formula  symmetry  system  functional  remark  result
ordered CdS0.875Se0.125  No. 156  uniaxial strain ∥ [1-100]: +4.5%  Stillinger-Weber (force field)  -  total energy per atom referenced to zero strain 15.39 meV/atom; uniaxial normal stress (compression negative) 4.330 GPa
BaCaMg4As4  No. 10  biaxial ε_∥ = -2.4%, (001) plane  PET-OMAD-S (machine-learned potential)  -  total energy per atom referenced to zero strain 8.981 meV/atom; mean in-plane normal stress in the tension-positive convention -2.508 GPa
InI  -  sheet, uniaxially strained in-plane by +1%, normal to a shortest lattice vector, remaining dimensions unchanged  LDA  -  total energy per atom referenced to zero strain 0.236 meV/atom; σ_2D (uniaxial, tensile positive) 0.173 N/m
Hg2P3Cl  No. 15  uniaxial strain ∥ [100]: +1.6%  GGA-PBEsol  -  total energy per atom referenced to zero strain 0.775 meV/atom; uniaxial normal stress (compression negative) 0.734 GPa
IrCoNi2Si4  No. 6  biaxial ε_∥ = +2.4%, (001) plane  PET-MAD-S 1.6 (machine-learned potential)  -  total energy per atom referenced to zero strain 12.80 meV/atom; mean in-plane normal stress in the tension-positive convention 6.523 GPa
NaPO3  No. 167  biaxial ε_∥ = +1.5%, (0001) plane  r²SCAN  -  total energy per atom referenced to zero strain 1.331 meV/atom; mean in-plane normal stress in the tension-positive convention 1.311 GPa
BaSrTi2O6  No. 8  biaxial ε_∥ = -3%, (001) plane  rigid-ion Morse (force field)  doubtful  total energy per atom referenced to zero strain 17.97 meV/atom; mean in-plane normal stress in the tension-positive convention -8.122 GPa
HfRhGe  No. 189  biaxial ε_∥ = -1%, (0001) plane  SevenNet-0 (machine-learned potential)  -  total energy per atom referenced to zero strain 1.403 meV/atom; mean in-plane normal stress in the tension-positive convention -1.411 GPa